hydroxylated alpha-Al₂O₃ (0001) carrying 15.3 × 10¹⁴ bridging OH/cm², band of the Si-O stretch of O bonded to two Al and Si (mixed with the bend of OH bonded to two Al; skeletal bend at Si bonded to three C and O; one mode per cell) at the reacting site before the step O-SiMe3* + AlMe3 → O-AlMe2* + SiMe4 (earlier: SiMe3(NMe2) binds at O-H and loses NMe2 as HNMe2), 1.4 nm² cell by r2SCAN+rVV10 (remark: such values missed their lab check in r2SCAN+rVV10) -> harmonic vibrational wavenumber ν̃ 937 1/cm